DFT results

When AlVC2 (space group P3m1) is calculated with r²SCAN+rVV10, the average DOS within approximately ±0.4 eV of the Fermi level is 0.206 states/eV per atom.